DFT results

WNiBe [Imma]; DFT (r2SCAN); volume: 11.1 Å³ per atom
Mg3Zn8AlTe12 [P1]; HSEsol; volume: 29.4 Å³ per atom
Y2Cu2O2(OH)SeS [P-3m1]; r²SCAN+D4; volume: 15.1 Å³ per atom
ScO2 [C2/m]; DFT (r2SCAN); volume: 10.5 Å³ per atom
NiSn2 [Fm-3m]; DFT (r2SCAN); volume: 20.1 Å³ per atom
MgAl2GeAs4 [Pmn21]; r²SCAN+rVV10; volume: 23.6 Å³ per atom
NaAcMg4Zn12N12 [R3]; r²SCANh; volume: 11.8 Å³ per atom
LaTlTe2 [P63/mmc, no. 194]; r²SCAN+rVV10; volume: 37.6 Å³ per atom
VCrLiO4 [Imma, no. 74]; r²SCAN+U; volume: 10.1 Å³ per atom
MnRuOsSn [F-43m]; DFT (r2SCAN); volume: 15.0 Å³ per atom
AlNi5P [P4/mmm, no. 123]; DFT (r2SCAN); volume: 11.3 Å³ per atom
Ti8Ru9Ir7Ga8H [Imm2], no spin; DFT (r2SCAN); volume: 13.7 Å³ per atom